Q: What does transition-state theory on r²SCAN-D4//PBE0-D3(BJ) give for the gas-phase reaction ZrCl3(O2CH) → ZrHCl3 + CO2 (remark: not checked against measurements; the saddle lies below the separated products)?
A: The log10 of the high-pressure rate constant in s⁻¹ (200 °C) is -5.2, the log10 of the high-pressure rate constant in s⁻¹ (300 °C) is -2.0 and the log10 of the high-pressure rate constant in s⁻¹ (400 °C) is 0.3.

Q: What does transition-state theory on ωB97M(2)//PBE0-D3(BJ) give for the gas-phase reaction MoHCl3(thf)2 → MoCl2(thf)2 + HCl (thf: tetrahydrofuran) (remark: not checked against measurements; the products need a change of spin)?
A: The log10 of the high-pressure rate constant in s⁻¹ (200 °C) is -7.0, the log10 of the high-pressure rate constant in s⁻¹ (300 °C) is -3.3 and the log10 of the high-pressure rate constant in s⁻¹ (400 °C) is -0.8.

Task: estimate the transition-state theory on ωB97M(2)//PBE0-D3(BJ) result for the gas-phase reaction Zr(NMe2)3(NiPr2) → Zr(NHiPr)(NMe2)3 + propene (remark: not checked against measurements).
Answer: log10 of the high-pressure rate constant in s⁻¹ (200 °C) -18.1, log10 of the high-pressure rate constant in s⁻¹ (300 °C) -12.7 and log10 of the high-pressure rate constant in s⁻¹ (400 °C) -8.8

Task: estimate the transition-state theory on ωB97M-V//PBE0-D3(BJ) result for the gas-phase reaction SiHCl3 → SiCl2 + HCl (remark: not checked against measurements).
Answer: log10 of the high-pressure rate constant in s⁻¹ (200 °C) -18.0, log10 of the high-pressure rate constant in s⁻¹ (300 °C) -12.3 and log10 of the high-pressure rate constant in s⁻¹ (400 °C) -8.4

Task: estimate the transition-state theory on ωB97M(2)//PBE0-D3(BJ) result for the gas-phase reaction BH2(iPr) → BH3 + propene (remark: not checked against measurements; the saddle lies below the separated products).
Answer: log10 of the high-pressure rate constant in s⁻¹ (200 °C) 3.7, log10 of the high-pressure rate constant in s⁻¹ (300 °C) 5.6 and log10 of the high-pressure rate constant in s⁻¹ (400 °C) 6.7

Q: What does transition-state theory on CCSD(T)//PBE0-D3(BJ) give for the gas-phase reaction BMe2(NEtMe) → BHMe2 + MeN=CHMe (remark: not checked against measurements)?
A: The log10 of the high-pressure rate constant in s⁻¹ (200 °C) is -13.2, the log10 of the high-pressure rate constant in s⁻¹ (300 °C) is -8.6 and the log10 of the high-pressure rate constant in s⁻¹ (400 °C) is -5.3.

Q: What does transition-state theory on r²SCAN-D4//PBE0-D3(BJ) give for the gas-phase reaction AsH2(NCO) → AsH + HNCO (remark: not checked against measurements; the products need a change of spin)?
A: The log10 of the high-pressure rate constant in s⁻¹ (200 °C) is -9.0, the log10 of the high-pressure rate constant in s⁻¹ (300 °C) is -5.0 and the log10 of the high-pressure rate constant in s⁻¹ (400 °C) is -2.2.

Q: What does transition-state theory on ωB97M(2)//PBE0-D3(BJ) give for the gas-phase reaction Ti(vinyl)(OMe)3 → TiH(OMe)3 + C2H2 (remark: not checked against measurements)?
A: The log10 of the high-pressure rate constant in s⁻¹ (200 °C) is -9.4, the log10 of the high-pressure rate constant in s⁻¹ (300 °C) is -5.4 and the log10 of the high-pressure rate constant in s⁻¹ (400 °C) is -2.5.